{"compound": "diamond cubic elemental silicon", "system": "oxygen-nitrogen pair (O_{i}–N_{Si}), Cs-symmetric defect, net charge +1", "method": "RPBE at r2SCAN's lattice", "⟨d(O–Si)⟩ (defect O, 2 neighbors, 64-site cell, 1 k-point) [Å]": 1.642, "⟨d(N–Si)⟩ (defect N, 2 neighbors, 64-site cell, 1 k-point) [Å]": 1.956}